Calculated properties

| Formula | Symmetry | Method | Remark | Result |
|---|---|---|---|---|
| ScBiS | P4/nmm, #129 | DFT (PBEsol) | doubtful: the k-mesh, or the interpolation on it, may be too coarse | mean density of states in a window of roughly ±0.2 eV centred on E_F 0.124 states/eV per atom |
| orthorhombic CsPbBr3 | Pnma | DFT (PBEsol) | - | Debye temperature from elastic constants 117.8 K |
| NbPt₇ | Fm3̄m, #225 | HSE06 hybrid DFT | - | mean density of states in a window of roughly ±0.2 eV centred on E_F 0.724 states/eV per atom |
| Fe₈RuNi | P3m1, #156 | r2SCAN meta-GGA | - | ΔH_f 0.16 eV/atom |